Computed values

r²SCAN run on trigonal InRe₃N₆ in #144 finished: G = 107 GPa, Young's modulus (Y) = 272 GPa